* SrPbKr$_{2}$F$_{6}$ [Fm$\bar{3}$m, No. 225]: r²SCAN density 5.04 g/cm³, cohesive energy 3.29 eV/atom
* millerite (NiS) [R3m]: r²SCAN density 5.43 g/cm³, cohesive energy 4.26 eV/atom, states at Fermi level 0.38 per eV per atom [expt.: density 5.374 g/cm³ (millerite, at STP), cohesive energy 4.12 eV per atom (millerite)]
* MnCuP [P4/nmm]: r²SCAN density 5.68 g/cm³
* BiSb(BO$_{3}$)$_{2}$ [Pc, No. 7]: r²SCAN density 5.57 g/cm³, energy above competing phases 50 meV/atom, cohesive energy 5.38 eV/atom
* Li3MgTaO5 [P-1]: r²SCAN density 5.42 g/cm³, energy above competing phases 20 meV/atom, cohesive energy 5.60 eV/atom
* Cs$_{7}$Ni$_{2}$F$_{11}$ [I4/mmm, No. 139]: GGA-PBEsol density 5.13 g/cm³
* Sr$_{2}$NiH$_{5}$ [Pmn2$_{1}$, No. 31]: r²SCAN density 3.84 g/cm³, cohesive energy 3.03 eV/atom
* LiRuF$_{4}$ [Cmmm, No. 65]: r2SCAN+rVV10 density 4.62 g/cm³, energy above competing phases 46 meV/atom, cohesive energy 4.29 eV/atom